Compound; Case; Method; Remark; 200 °C forward rate constant, log10(k/s⁻¹); 300 °C forward rate constant, log10(k/s⁻¹); 400 °C forward rate constant, log10(k/s⁻¹); log₁₀(k_−1/s⁻¹), reverse step, per site with θ = 1 for each reacting adsorbate, T = 300 °C
the reaction MoCl* → Mo* + Cl* on Mo(110) precovered with 14.3 Si per nm²; 1.12 nm² cell; harmonic transition-state theory on rev-vdW-DF2; "this method missed its lab check on clean surfaces' barriers; the surface itself rearranges; the barrier may be too high, as the path starts above the reactants' lowest state"; 5.8; 6.9; 7.7; 8.9
elementary step cyclo[CCH(O)CHCHCHCH]* → cyclo[CCCH(O)CHCHCH]* + H* on the Ru(101̄1) surface; -; harmonic transition-state theory on r2SCAN+rVV10//rev-vdW-DF2; the same calculation in rev-vdW-DF2 missed its lab check on barriers; 9.0; 9.8; 10.3; 8.0